ScPd5Si (scandium palladium silicide) (space group P4/mmm), Pb substitutional on Si, 1 of 4 replaced by PBEsol -> ΔE_sub 2.93 eV